1. amorphous oxide with a metal composition of In:Ga:Zn = 2:1:3, O atom (bonded to 1 In and 3 Zn; 3.72 Å from the defect) at interstitial H (charge +1; as a hydroxyl; nearest metals In at 2.4 Å, Zn at 2.4 Å, Zn at 2.5 Å, Zn at 2.6 Å and Zn at 2.7 Å): LAK on r²SCAN geometries (remark: such values missed their lab check; a learned potential made the glass) ¹⁷O quadrupole coupling constant (C_Q) 1.26 MHz
2. amorphous In-Ga-Zn oxide (In:Ga:Zn = 1:3:6), O atom (bonded to 4 Zn at 1.93 to 2.07 Å), defect-free, quenched sample 8: HSE06 on r²SCAN geometries (remark: such values missed their lab check; a learned potential made the glass) ¹⁷O quadrupole coupling constant (C_Q) 0.98 MHz
3. amorphous oxide with a metal composition of In:Ga:Zn = 1:4:1, O atom (bonded to 1 In and 2 Ga; 3.72 Å from the defect) at interstitial H (charge +1; as a hydroxyl; nearest metals Ga at 2.4 Å, Zn at 2.5 Å, In at 2.6 Å, In at 2.8 Å and Zn at 3.4 Å): r2SCAN (remark: such values missed their lab check; a learned potential made the glass) ¹⁷O quadrupole coupling constant (C_Q) 6.04 MHz, electric field gradient asymmetry parameter 0.22
4. non-crystalline Ga2O3, O atom (bonded to 3 Ga; 3.97 Å from the defect) (the lower in coupling of 2 such) at interstitial H (charge -1; as a hydroxyl; nearest metals Ga at 2.4 Å, Ga at 2.6 Å, Ga at 2.6 Å, Ga at 2.7 Å and Ga at 2.8 Å): HSE06 on r²SCAN geometries (remark: such values missed their lab check; a learned potential made the glass; metals trap two of the electrons; includes a lasting rearrangement of the glass) ¹⁷O quadrupole coupling constant (C_Q) 4.93 MHz
5. amorphous In-Zn oxide (In:Zn = 5:1), O atom (bonded to 3 In; 2.81 Å from the defect) at interstitial H (charge -1; as H on metal; nearest metals Zn at 1.7 Å, In at 2.0 Å, Zn at 2.5 Å, Zn at 3.2 Å and In at 3.3 Å): LAK on r²SCAN geometries (remark: such values missed their lab check; a learned potential made the glass; usually not the lowest form at this charge) ¹⁷O quadrupole coupling constant (C_Q) 4.27 MHz
6. amorphous Ga-Zn oxide (Ga:Zn = 2:1), O atom (bonded to 3 Ga and 1 Zn; to 2 Ga and 1 Zn without the defect; 3.51 Å from the defect) at an O vacancy (charge +2; the missing O was bonded to 2 Ga and 1 Zn; nearest metals Zn at 2.2 Å, Ga at 2.9 Å, Ga at 3.4 Å, Ga at 3.4 Å and Zn at 3.4 Å): LAK on r²SCAN geometries (remark: such values missed their lab check; a learned potential made the glass; includes a lasting rearrangement of the glass) ¹⁷O quadrupole coupling constant (C_Q) 2.17 MHz
7. amorphous In-Zn-O with In:Zn = 2:1, O atom (bonded to 1 In and 3 Zn; to 1 In and 2 Zn without the defect; 3.22 Å from the defect) at interstitial H (charge -1; as H on metal; nearest metals Zn at 1.6 Å, Zn at 1.8 Å, Zn at 2.9 Å, In at 2.9 Å and In at 3.1 Å): r2SCAN (remark: such values missed their lab check; a learned potential made the glass; usually not the lowest form at this charge) ¹⁷O quadrupole coupling constant (C_Q) 2.26 MHz, electric field gradient asymmetry parameter 0.86
8. amorphous In-Ga-O with In:Ga = 2:1, O atom (bonded to 1 In and 2 Ga; 3.67 Å from the defect) at interstitial H (charge -1; as H on metal; nearest metals In at 1.9 Å, In at 2.3 Å, Ga at 3.0 Å, Ga at 3.1 Å and In at 3.2 Å): LAK on r²SCAN geometries (remark: such values missed their lab check; a learned potential made the glass; usually not the lowest form at this charge) ¹⁷O quadrupole coupling constant (C_Q) 4.86 MHz
9. amorphous Ga-Zn-O with Ga:Zn = 1:2, O atom (bonded to 4 Zn; 3.18 Å from the defect) at an O vacancy holding one H (charge +1; as H on metal; the missing O was bonded to 1 Ga and 2 Zn; nearest metals Ga at 1.8 Å, Zn at 1.9 Å, Zn at 2.6 Å, Zn at 3.4 Å and Ga at 3.4 Å): HSE06 on r²SCAN geometries (remark: such values missed their lab check; a learned potential made the glass) ¹⁷O quadrupole coupling constant (C_Q) 2.35 MHz
10. amorphous oxide with a metal composition of In:Ga:Zn = 3:1:1, O atom (bonded to 4 In; 3.05 Å from the defect) at interstitial H (charge +1; as a hydroxyl; nearest metals In at 2.6 Å, In at 2.6 Å, In at 2.6 Å, Ga at 2.7 Å and In at 2.8 Å): r2SCAN (remark: such values missed their lab check; a learned potential made the glass; includes a lasting rearrangement of the glass) ¹⁷O quadrupole coupling constant (C_Q) 1.94 MHz, electric field gradient asymmetry parameter 0.71
11. amorphous Ga-Zn-O with Ga:Zn = 1:5, O atom (neighbours Ga at 1.94 Å (which has 3 O), Zn at 1.99 Å (4 O), Zn at 2.04 Å (4 O), Zn at 2.05 Å (4 O); 3.47 Å from the defect) at an O vacancy holding one H (charge -1; as H on metal; the missing O was bonded to 1 Ga and 3 Zn; nearest metals Ga at 1.6 Å, Zn at 1.7 Å, Zn at 2.1 Å, Zn at 2.2 Å and Zn at 3.0 Å): LAK on r²SCAN geometries (remark: such values missed their lab check; a learned potential made the glass; it may ionize in a larger cell; metals trap two of the electrons, and in HSE06 such forms are almost never as stable as charge +1) ¹⁷O quadrupole coupling constant (C_Q) 1.70 MHz, electric field gradient asymmetry parameter 0.19
12. amorphous oxide with a metal composition of In:Ga:Zn = 4:1:1, O atom (bonded to 2 In and 1 Zn; 2.66 Å from the defect) at an O vacancy (charge 0; the missing O was bonded to 4 In; nearest metals In at 1.8 Å, In at 2.1 Å, In at 2.2 Å, In at 2.8 Å and In at 3.5 Å): HSE06 on r²SCAN geometries (remark: such values missed their lab check; a learned potential made the glass; includes a lasting rearrangement of the glass) ¹⁷O quadrupole coupling constant (C_Q) -2.86 MHz
13. amorphous In-Ga oxide (In:Ga = 1:1), O atom (bonded to 2 In and 1 Ga at 1.81 to 2.17 Å), defect-free, quenched sample 8: r2SCAN (remark: such values missed their lab check; a learned potential made the glass; the sign means little, as η is near 1) ¹⁷O quadrupole coupling constant (C_Q) 2.62 MHz, electric field gradient asymmetry parameter 0.93
14. amorphous In-Zn-O with In:Zn = 1:3, O atom (bonded to 1 In and 3 Zn; 2.95 Å from the defect) at an O vacancy with one H 3.7 Å away (charge -1; as H on metal; the missing O was bonded to 4 Zn; the metals nearest to the vacant site are Zn at 1.3 Å, Zn at 1.7 Å, Zn at 1.7 Å, Zn at 2.8 Å and In at 3.3 Å): LAK on r²SCAN geometries (remark: such values missed their lab check; a learned potential made the glass; it may ionize in a larger cell; metals trap two of the electrons, and in HSE06 such forms are almost never as stable as charge +1; includes a lasting rearrangement of the glass) ¹⁷O quadrupole coupling constant (C_Q) -1.31 MHz
15. non-crystalline InGaZnO4, O atom (neighbours Ga at 1.85 Å (which has 3 O), Zn at 1.87 Å (4 O), In at 2.05 Å (5 O); 3.52 Å from the defect) at an O vacancy holding one H (charge -1; as H on metal; the missing O was bonded to 1 In, 2 Ga and 1 Zn; nearest metals Zn at 1.9 Å, Ga at 1.9 Å, In at 2.5 Å, Ga at 2.9 Å and Ga at 3.1 Å): LAK on r²SCAN geometries (remark: such values missed their lab check; a learned potential made the glass; it may ionize in a larger cell; metals trap two of the electrons, and in HSE06 such forms are almost never as stable as charge +1; includes a lasting rearrangement of the glass; the sign means little, as η is near 1) ¹⁷O quadrupole coupling constant (C_Q) 4.13 MHz, electric field gradient asymmetry parameter 0.90
16. amorphous oxide with a metal composition of In:Ga:Zn = 1:3:2, O atom (bonded to 1 In, 1 Ga and 1 Zn; 3.79 Å from the defect) at an O vacancy with one H 2.5 Å away (charge -1; as H on metal; the missing O was bonded to 2 In, 1 Ga and 1 Zn; the metals nearest to the vacant site are In at 1.8 Å, In at 1.9 Å, Ga at 2.3 Å, Zn at 2.5 Å and Zn at 3.7 Å): LAK on r²SCAN geometries (remark: such values missed their lab check; a learned potential made the glass; metals trap two of the electrons, and in HSE06 such forms are almost never as stable as charge +1) ¹⁷O quadrupole coupling constant (C_Q) 3.67 MHz
17. amorphous In2O3, O atom (bonded to 4 In at 2.11 to 2.44 Å), defect-free, quenched sample 5: HSE06 on r²SCAN geometries (remark: such values missed their lab check; a learned potential made the glass) ¹⁷O quadrupole coupling constant (C_Q) -3.17 MHz
18. amorphous oxide with a metal composition of In:Ga:Zn = 2:1:2, O atom (bonded to 4 Zn; 3.68 Å from the defect) at an O vacancy holding two H (charge +2; as one H on metal and a hydroxyl; the missing O was bonded to 3 In and 1 Zn; nearest metals Zn at 1.9 Å, In at 2.1 Å, In at 2.2 Å, Ga at 3.7 Å and In at 3.8 Å): r2SCAN (remark: such values missed their lab check; a learned potential made the glass) ¹⁷O quadrupole coupling constant (C_Q) -1.59 MHz, electric field gradient asymmetry parameter 0.78
19. amorphous In-Ga oxide (In:Ga = 1:2), O atom (bonded to 1 In and 2 Ga at 1.89 to 2.06 Å), defect-free, quenched sample 3: HSE06 on r²SCAN geometries (remark: such values missed their lab check; a learned potential made the glass) ¹⁷O quadrupole coupling constant (C_Q) 4.80 MHz
20. amorphous Ga-Zn-O with Ga:Zn = 1:1, O atom (bonded to 1 Ga and 2 Zn; 3.66 Å from the defect) at an O vacancy (charge +2; the missing O was bonded to 2 Ga and 1 Zn; nearest metals Ga at 1.8 Å, Zn at 2.5 Å, Ga at 2.6 Å, Ga at 2.7 Å and Ga at 3.4 Å): LAK on r²SCAN geometries (remark: such values missed their lab check; a learned potential made the glass; includes a lasting rearrangement of the glass) ¹⁷O quadrupole coupling constant (C_Q) 4.64 MHz
21. amorphous In-Zn-O with In:Zn = 1:5, O atom (bonded to 2 In and 2 Zn; 3.40 Å from the defect) at an O vacancy with one H 3.5 Å away (charge -1; as H on metal; the missing O was bonded to 1 In and 3 Zn; the metals nearest to the vacant site are In at 1.6 Å, Zn at 1.9 Å, Zn at 2.6 Å, Zn at 2.6 Å and Zn at 3.0 Å): r2SCAN (remark: such values missed their lab check; a learned potential made the glass; metals trap two of the electrons, and in HSE06 such forms are almost never as stable as charge +1; includes a lasting rearrangement of the glass) ¹⁷O quadrupole coupling constant (C_Q) 1.40 MHz, electric field gradient asymmetry parameter 0.85
22. amorphous In-Ga-O with In:Ga = 1:5, O atom (bonded to 1 In and 2 Ga at 1.82 to 2.52 Å), pristine, quenched model 5: HSE06 on r²SCAN geometries (remark: such values missed their lab check; a learned potential made the glass; the sign means little, as η is near 1) ¹⁷O quadrupole coupling constant (C_Q) 5.84 MHz
23. amorphous In-Zn-O with In:Zn = 1:2, O atom (bonded to 4 Zn; 2.82 Å from the defect) (the lower in coupling of 2 such) at interstitial H (charge -1; as H on metal; nearest metals Zn at 1.8 Å, In at 2.0 Å, Zn at 2.8 Å, Zn at 3.0 Å and In at 3.0 Å): r2SCAN (remark: such values missed their lab check; a learned potential made the glass; usually not the lowest form at this charge) ¹⁷O quadrupole coupling constant (C_Q) -2.68 MHz, electric field gradient asymmetry parameter 0.62
24. amorphous oxide with a metal composition of In:Ga:Zn = 1:1:2, O atom (bonded to 1 In and 2 Zn; to 2 In and 1 Zn without the defect; 3.78 Å from the defect) at interstitial H (charge +1; as a hydroxyl; nearest metals Zn at 2.4 Å, Zn at 2.4 Å, Zn at 2.5 Å, In at 2.7 Å and Zn at 2.8 Å): LAK on r²SCAN geometries (remark: such values missed their lab check; a learned potential made the glass; includes a lasting rearrangement of the glass) ¹⁷O quadrupole coupling constant (C_Q) 4.02 MHz
25. amorphous oxide with a metal composition of In:Ga:Zn = 2:3:1, O atom (bonded to 2 In, 1 Ga and 1 Zn; 2.87 Å from the defect) at an O vacancy (charge +2; the missing O was bonded to 2 In, 1 Ga and 1 Zn; nearest metals In at 2.3 Å, Zn at 2.3 Å, In at 2.9 Å, Ga at 2.9 Å and Ga at 3.4 Å): r2SCAN (remark: such values missed their lab check; a learned potential made the glass) ¹⁷O quadrupole coupling constant (C_Q) 3.27 MHz, electric field gradient asymmetry parameter 0.59
26. amorphous oxide with a metal composition of In:Ga:Zn = 1:2:1, O atom (bonded to 2 In and 1 Ga; 3.72 Å from the defect) at an O vacancy holding two H (charge +2; as one H on metal and a hydroxyl; the missing O was bonded to 2 In, 1 Ga and 1 Zn; nearest metals Zn at 2.0 Å, In at 2.2 Å, In at 2.3 Å, Ga at 2.5 Å and In at 3.4 Å): r2SCAN (remark: such values missed their lab check; a learned potential made the glass) ¹⁷O quadrupole coupling constant (C_Q) 5.35 MHz, electric field gradient asymmetry parameter 0.43
27. amorphous oxide with a metal composition of In:Ga:Zn = 5:1:3, O atom (bonded to 4 In; 3.20 Å from the defect) at interstitial H (charge +1; as a hydroxyl; nearest metals Ga at 2.5 Å, In at 2.6 Å, In at 2.6 Å, In at 2.9 Å and In at 3.1 Å): r2SCAN (remark: such values missed their lab check; a learned potential made the glass) ¹⁷O quadrupole coupling constant (C_Q) -1.71 MHz, electric field gradient asymmetry parameter 0.12
28. amorphous oxide with a metal composition of In:Ga:Zn = 3:1:2, O atom (neighbours Ga at 1.94 Å (which has 4 O), In at 2.22 Å (5 O), In at 2.22 Å (5 O), In at 2.30 Å (6 O); 1.67 Å from the defect) at an O vacancy (charge +2; the missing O was bonded to 2 In, 1 Ga and 1 Zn; nearest metals In at 2.0 Å, Ga at 2.1 Å, In at 2.6 Å, Zn at 2.8 Å and Zn at 3.2 Å): r2SCAN (remark: such values missed their lab check; a learned potential made the glass; includes a lasting rearrangement of the glass; the sign means little, as η is near 1) ¹⁷O quadrupole coupling constant (C_Q) 2.04 MHz, electric field gradient asymmetry parameter 0.92
29. amorphous oxide with a metal composition of In:Ga:Zn = 2:1:1, O atom (bonded to 1 In, 1 Ga and 1 Zn; 3.97 Å from the defect) at interstitial H (charge +1; as a hydroxyl; nearest metals Zn at 2.5 Å, In at 2.5 Å, Ga at 2.7 Å, In at 2.7 Å and In at 2.9 Å): r2SCAN (remark: such values missed their lab check; a learned potential made the glass; includes a lasting rearrangement of the glass) ¹⁷O quadrupole coupling constant (C_Q) 2.93 MHz, electric field gradient asymmetry parameter 0.59
30. amorphous In-Ga-O with In:Ga = 3:1, O atom (bonded to 2 In and 1 Ga; 3.49 Å from the defect) at an O vacancy (charge +2; the missing O was bonded to 3 In; nearest metals In at 2.2 Å, In at 2.3 Å, In at 2.4 Å, Ga at 3.6 Å and Ga at 3.8 Å): LAK on r²SCAN geometries (remark: such values missed their lab check; a learned potential made the glass; includes a lasting rearrangement of the glass) ¹⁷O quadrupole coupling constant (C_Q) 3.78 MHz
31. amorphous In-Ga-Zn oxide (In:Ga:Zn = 3:2:1), O atom (bonded to 2 In and 1 Ga; to 3 In and 1 Ga without the defect; 2.85 Å from the defect) at an O vacancy (charge +2; the missing O was bonded to 1 In, 1 Ga and 1 Zn; nearest metals In at 2.2 Å, Ga at 2.5 Å, Zn at 2.7 Å, Zn at 2.7 Å and In at 3.5 Å): HSE06 on r²SCAN geometries (remark: such values missed their lab check; a learned potential made the glass) ¹⁷O quadrupole coupling constant (C_Q) 3.08 MHz
32. amorphous oxide with a metal composition of In:Ga:Zn = 5:1:6, O atom (bonded to 2 In and 2 Zn; 3.00 Å from the defect) at interstitial H (charge -1; as H on metal; nearest metals Zn at 1.7 Å, Zn at 1.8 Å, Zn at 2.9 Å, Zn at 2.9 Å and In at 3.1 Å): r2SCAN (remark: such values missed their lab check; a learned potential made the glass; usually not the lowest form at this charge; the sign means little, as η is near 1) ¹⁷O quadrupole coupling constant (C_Q) 2.71 MHz, electric field gradient asymmetry parameter 0.98